First-principles data

compound, symmetry, system, functional, γ_surf [J/m2]
HfFe2Si2, Pbcm, (110) surface, r2SCAN, 2.10
orthorhombic Y₂Ni₃Si₅, "Ibam, no. 72", "(101) slab, nonmagnetic calculation", r2SCAN, 1.48
orthorhombic Zr₃GaN, "Cmcm, no. 63", (001) slab, r2SCAN, 2.07
hexagonal ScFeGe, "P6̄2m, no. 189", (303̄1) slab, r2SCAN, 1.73
BaTaO3, Pm-3m, (211) surface, r2SCAN, 1.31
SrAu2Al2, I4/mmm, (102) surface, r2SCAN, 1.04
cubic Fe₃Al, "Fm3̄m, no. 225", (110) slab, r2SCAN, 2.10
orthorhombic TbMnSi₂, "Cmcm, no. 63", (170) slab, r2SCAN, 1.41
orthorhombic Mn₄FeCo₃, "Immm, no. 71", (001) slab, r2SCAN, 2.16
tetragonal NaNi₄Cd₈, "I4/mmm, no. 139", "(112) slab, nonmagnetic calculation", r2SCAN, 0.97